{"formula": "rhombohedral BiCuS2", "sg": "R-3m, rhombohedral", "xc": "r2SCAN shifted to the HSE06 gap + spin-orbit coupling", "computed absorption edge offset above Eg [eV]": 0.83, "photon energy at which the direct absorption coefficient reaches 10 μm⁻¹ [eV]": 2.34, "α at 589 nm (direct transitions only) [per μm]": 4.4, "ideal solar conversion efficiency of a 0.5 micron thick PV cell without phonon-assisted absorption [%]": 11.6}
{"formula": "rhombohedral Tl2PbMgO6", "sg": "R3, rhombohedral", "xc": "r2SCAN shifted to the HSE06 gap", "computed absorption edge offset above Eg [eV]": 0.45, "photon energy at which the direct absorption coefficient reaches 10 μm⁻¹ [eV]": 2.49, "α at 589 nm (direct transitions only) [per μm]": 5.4, "ideal solar conversion efficiency of a 0.5 micron thick PV cell without phonon-assisted absorption [%]": 21.9}
{"formula": "tetragonal dysprosium chromate", "sg": "I4122, tetragonal", "xc": "r2SCAN+U shifted to the HSE06 gap", "remark": "4f levels left out", "computed absorption edge offset above Eg [eV]": 0.34, "photon energy at which the direct absorption coefficient reaches 10 μm⁻¹ [eV]": 2.36, "α at 589 nm (direct transitions only) [per μm]": 0.00, "ideal solar conversion efficiency of a 0.5 micron thick PV cell without phonon-assisted absorption [%]": 9.2}
{"formula": "orthorhombic CsAuP", "sg": "Cmce, orthorhombic", "xc": "r2SCAN+rVV10 shifted to the HSE06 gap", "computed absorption edge offset above Eg [eV]": 0.57, "photon energy at which the direct absorption coefficient reaches 10 μm⁻¹ [eV]": 2.21, "α at 589 nm (direct transitions only) [per μm]": 4.2, "ideal solar conversion efficiency of a 0.5 micron thick PV cell without phonon-assisted absorption [%]": 15.0}
{"formula": "K2ReI6", "sg": "P21/c", "xc": "r2SCAN+rVV10 shifted to the HSE06 gap", "computed absorption edge offset above Eg [eV]": 0.13, "photon energy at which the direct absorption coefficient reaches 10 μm⁻¹ [eV]": 2.59, "α at 589 nm (direct transitions only) [per μm]": 0.00, "ideal solar conversion efficiency of a 0.5 micron thick PV cell without phonon-assisted absorption [%]": 13.6}
{"formula": "orthorhombic Ra4Cu2Sc2O9", "sg": "Fmmm, orthorhombic", "xc": "r2SCAN shifted to the HSE06 gap", "computed absorption edge offset above Eg [eV]": 0.10, "photon energy at which the direct absorption coefficient reaches 10 μm⁻¹ [eV]": 2.56, "α at 589 nm (direct transitions only) [per μm]": 0.00, "ideal solar conversion efficiency of a 0.5 micron thick PV cell without phonon-assisted absorption [%]": 13.9}
{"formula": "monoclinic Tl2Cu2ThTe4", "sg": "C2/m, monoclinic", "xc": "r2SCAN+rVV10 shifted to the HSE06 gap", "computed absorption edge offset above Eg [eV]": 0.49, "photon energy at which the direct absorption coefficient reaches 10 μm⁻¹ [eV]": 2.26, "α at 589 nm (direct transitions only) [per μm]": 5.1, "ideal solar conversion efficiency of a 0.5 micron thick PV cell without phonon-assisted absorption [%]": 19.5}
{"formula": "triclinic LiVI4", "sg": "P-1, triclinic", "xc": "r2SCAN+U+rVV10 shifted to the HSE06 gap", "computed absorption edge offset above Eg [eV]": 0.29, "photon energy at which the direct absorption coefficient reaches 10 μm⁻¹ [eV]": 1.78, "α at 589 nm (direct transitions only) [per μm]": 8.1, "ideal solar conversion efficiency of a 0.5 micron thick PV cell without phonon-assisted absorption [%]": 23.3}
{"formula": "orthorhombic Cs2CoPt2Se4", "sg": "Fmmm, orthorhombic", "xc": "r2SCAN+rVV10 shifted to the HSE06 gap", "computed absorption edge offset above Eg [eV]": 0.13, "photon energy at which the direct absorption coefficient reaches 10 μm⁻¹ [eV]": 2.62, "α at 589 nm (direct transitions only) [per μm]": 2.1, "ideal solar conversion efficiency of a 0.5 micron thick PV cell without phonon-assisted absorption [%]": 20.5}
{"formula": "monoclinic Na2Al2As3", "sg": "P21/c, monoclinic", "xc": "r2SCAN shifted to the HSE06 gap", "computed absorption edge offset above Eg [eV]": 0.13, "photon energy at which the direct absorption coefficient reaches 10 μm⁻¹ [eV]": 2.88, "α at 589 nm (direct transitions only) [per μm]": 2.1, "ideal solar conversion efficiency of a 0.5 micron thick PV cell without phonon-assisted absorption [%]": 21.6}
{"formula": "trigonal AcRuTlH6", "sg": "P3m1, trigonal", "xc": "r2SCAN shifted to the HSE06 gap", "computed absorption edge offset above Eg [eV]": 0.03, "photon energy at which the direct absorption coefficient reaches 10 μm⁻¹ [eV]": 2.67, "α at 589 nm (direct transitions only) [per μm]": 0.00, "ideal solar conversion efficiency of a 0.5 micron thick PV cell without phonon-assisted absorption [%]": 10.7}
{"formula": "rhombohedral MgTiSn(PO4)3", "sg": "R3c, rhombohedral", "xc": "r2SCAN+U shifted to the HSE06 gap", "computed absorption edge offset above Eg [eV]": 0.49, "photon energy at which the direct absorption coefficient reaches 10 μm⁻¹ [eV]": 5.96, "α at 589 nm (direct transitions only) [per μm]": 0.00, "ideal solar conversion efficiency of a 0.5 micron thick PV cell without phonon-assisted absorption [%]": 2.2}
{"formula": "monoclinic CsCr3S5", "sg": "C2/m, monoclinic", "xc": "r2SCAN shifted to the HSE06 gap", "computed absorption edge offset above Eg [eV]": 0.18, "photon energy at which the direct absorption coefficient reaches 10 μm⁻¹ [eV]": 2.40, "α at 589 nm (direct transitions only) [per μm]": 0.00, "ideal solar conversion efficiency of a 0.5 micron thick PV cell without phonon-assisted absorption [%]": 17.1}
{"formula": "tetragonal HgInAlTe4", "sg": "I-4, tetragonal", "xc": "r2SCAN+rVV10 shifted to the HSE06 gap", "computed absorption edge offset above Eg [eV]": 0.05, "photon energy at which the direct absorption coefficient reaches 10 μm⁻¹ [eV]": 2.48, "α at 589 nm (direct transitions only) [per μm]": 2.8, "ideal solar conversion efficiency of a 0.5 micron thick PV cell without phonon-assisted absorption [%]": 25.0}
{"formula": "monoclinic CoGeS", "sg": "P21, monoclinic", "xc": "r2SCAN shifted to the HSE06 gap", "computed absorption edge offset above Eg [eV]": 0.07, "photon energy at which the direct absorption coefficient reaches 10 μm⁻¹ [eV]": 1.28, "α at 589 nm (direct transitions only) [per μm]": 44, "ideal solar conversion efficiency of a 0.5 micron thick PV cell without phonon-assisted absorption [%]": 29.2}
{"formula": "Li3Ce2NpS6", "sg": "C2/m", "xc": "r2SCAN shifted to the HSE06 gap", "computed absorption edge offset above Eg [eV]": 0.15, "photon energy at which the direct absorption coefficient reaches 10 μm⁻¹ [eV]": 2.85, "α at 589 nm (direct transitions only) [per μm]": 0.65, "ideal solar conversion efficiency of a 0.5 micron thick PV cell without phonon-assisted absorption [%]": 17.2}
{"formula": "monoclinic BiTeSe", "sg": "C2/m, monoclinic", "xc": "r2SCAN shifted to the HSE06 gap + spin-orbit coupling", "computed absorption edge offset above Eg [eV]": 0.03, "photon energy at which the direct absorption coefficient reaches 10 μm⁻¹ [eV]": 0.77, "α at 589 nm (direct transitions only) [per μm]": 31, "ideal solar conversion efficiency of a 0.5 micron thick PV cell without phonon-assisted absorption [%]": 15.6}
{"formula": "tetragonal CuCoCrO4", "sg": "P4122, tetragonal", "xc": "r2SCAN+U shifted to the HSE06 gap", "computed absorption edge offset above Eg [eV]": 0.09, "photon energy at which the direct absorption coefficient reaches 10 μm⁻¹ [eV]": 1.82, "α at 589 nm (direct transitions only) [per μm]": 29, "ideal solar conversion efficiency of a 0.5 micron thick PV cell without phonon-assisted absorption [%]": 30.1}
{"formula": "triclinic K2Sb2Se3S", "sg": "P1, triclinic", "xc": "r2SCAN+rVV10 shifted to the HSE06 gap", "computed absorption edge offset above Eg [eV]": 0.19, "photon energy at which the direct absorption coefficient reaches 10 μm⁻¹ [eV]": 2.69, "α at 589 nm (direct transitions only) [per μm]": 1.6, "ideal solar conversion efficiency of a 0.5 micron thick PV cell without phonon-assisted absorption [%]": 19.8}
{"formula": "Na2Ca3PaSe6", "sg": "C2/m", "xc": "r2SCAN+rVV10 shifted to the HSE06 gap", "computed absorption edge offset above Eg [eV]": 0.09, "photon energy at which the direct absorption coefficient reaches 10 μm⁻¹ [eV]": 4.35, "α at 589 nm (direct transitions only) [per μm]": 0.00, "ideal solar conversion efficiency of a 0.5 micron thick PV cell without phonon-assisted absorption [%]": 7.6}
{"formula": "triclinic RbLiHg2F8", "sg": "P-1, triclinic", "xc": "r2SCAN shifted to the HSE06 gap", "computed absorption edge offset above Eg [eV]": 0.14, "photon energy at which the direct absorption coefficient reaches 10 μm⁻¹ [eV]": 2.36, "α at 589 nm (direct transitions only) [per μm]": 0.00, "ideal solar conversion efficiency of a 0.5 micron thick PV cell without phonon-assisted absorption [%]": 5.4}
{"formula": "NaBeScTe3", "sg": "Cmcm", "xc": "r2SCAN+rVV10 shifted to the HSE06 gap", "computed absorption edge offset above Eg [eV]": 0.15, "photon energy at which the direct absorption coefficient reaches 10 μm⁻¹ [eV]": 2.16, "α at 589 nm (direct transitions only) [per μm]": 7.7, "ideal solar conversion efficiency of a 0.5 micron thick PV cell without phonon-assisted absorption [%]": 26.0}
{"formula": "monoclinic HgNiPuO6", "sg": "C2/c, monoclinic", "xc": "r2SCAN+U shifted to the HSE06 gap", "computed absorption edge offset above Eg [eV]": 0.07, "photon energy at which the direct absorption coefficient reaches 10 μm⁻¹ [eV]": 2.47, "α at 589 nm (direct transitions only) [per μm]": 0.00, "ideal solar conversion efficiency of a 0.5 micron thick PV cell without phonon-assisted absorption [%]": 14.8}
{"formula": "rhombohedral K3Ag3Sb2", "sg": "R-3m, rhombohedral", "xc": "r2SCAN+rVV10 shifted to the HSE06 gap", "computed absorption edge offset above Eg [eV]": 0.01, "photon energy at which the direct absorption coefficient reaches 10 μm⁻¹ [eV]": 2.12, "α at 589 nm (direct transitions only) [per μm]": 9.5, "ideal solar conversion efficiency of a 0.5 micron thick PV cell without phonon-assisted absorption [%]": 29.0}
{"formula": "monoclinic CeNi2F8", "sg": "C2/m, monoclinic", "xc": "r2SCAN+U shifted to the HSE06 gap", "computed absorption edge offset above Eg [eV]": 0.20, "photon energy at which the direct absorption coefficient reaches 10 μm⁻¹ [eV]": 2.80, "α at 589 nm (direct transitions only) [per μm]": 0.34, "ideal solar conversion efficiency of a 0.5 micron thick PV cell without phonon-assisted absorption [%]": 17.0}
{"formula": "monoclinic Bi4TeS5", "sg": "C2/m, monoclinic", "xc": "r2SCAN shifted to the HSE06 gap + spin-orbit coupling", "computed absorption edge offset above Eg [eV]": 0.00, "photon energy at which the direct absorption coefficient reaches 10 μm⁻¹ [eV]": 0.98, "α at 589 nm (direct transitions only) [per μm]": 57, "ideal solar conversion efficiency of a 0.5 micron thick PV cell without phonon-assisted absorption [%]": 8.0}
{"formula": "tetragonal Sr2MnNbO6", "sg": "I4/mmm, tetragonal", "xc": "r2SCAN+U shifted to the HSE06 gap", "computed absorption edge offset above Eg [eV]": 0.48, "photon energy at which the direct absorption coefficient reaches 10 μm⁻¹ [eV]": 4.70, "α at 589 nm (direct transitions only) [per μm]": 0.00, "ideal solar conversion efficiency of a 0.5 micron thick PV cell without phonon-assisted absorption [%]": 5.6}
{"formula": "BaNiSc2S4", "sg": "Cmcm", "xc": "r2SCAN shifted to the HSE06 gap", "computed absorption edge offset above Eg [eV]": 0.21, "photon energy at which the direct absorption coefficient reaches 10 μm⁻¹ [eV]": 1.35, "α at 589 nm (direct transitions only) [per μm]": 11, "ideal solar conversion efficiency of a 0.5 micron thick PV cell without phonon-assisted absorption [%]": 19.1}
{"formula": "monoclinic K2Y2SnS6", "sg": "C2/m, monoclinic", "xc": "r2SCAN+rVV10 shifted to the HSE06 gap", "computed absorption edge offset above Eg [eV]": 0.33, "photon energy at which the direct absorption coefficient reaches 10 μm⁻¹ [eV]": 2.94, "α at 589 nm (direct transitions only) [per μm]": 0.00, "ideal solar conversion efficiency of a 0.5 micron thick PV cell without phonon-assisted absorption [%]": 7.3}
{"formula": "orthorhombic SrYAgSe3", "sg": "Pnma, orthorhombic", "xc": "r2SCAN+rVV10 shifted to the HSE06 gap", "computed absorption edge offset above Eg [eV]": 0.33, "photon energy at which the direct absorption coefficient reaches 10 μm⁻¹ [eV]": 3.42, "α at 589 nm (direct transitions only) [per μm]": 0.00, "ideal solar conversion efficiency of a 0.5 micron thick PV cell without phonon-assisted absorption [%]": 9.7}
{"formula": "rhombohedral Na3Cr3SnSe8", "sg": "R-3m, rhombohedral", "xc": "r2SCAN shifted to the HSE06 gap", "computed absorption edge offset above Eg [eV]": 0.24, "photon energy at which the direct absorption coefficient reaches 10 μm⁻¹ [eV]": 2.25, "α at 589 nm (direct transitions only) [per μm]": 4.1, "ideal solar conversion efficiency of a 0.5 micron thick PV cell without phonon-assisted absorption [%]": 13.8}
{"formula": "orthorhombic Sn4OSe3", "sg": "Pmn21, orthorhombic", "xc": "r2SCAN+rVV10 shifted to the HSE06 gap", "computed absorption edge offset above Eg [eV]": 0.70, "photon energy at which the direct absorption coefficient reaches 10 μm⁻¹ [eV]": 1.72, "α at 589 nm (direct transitions only) [per μm]": 23, "ideal solar conversion efficiency of a 0.5 micron thick PV cell without phonon-assisted absorption [%]": 14.1}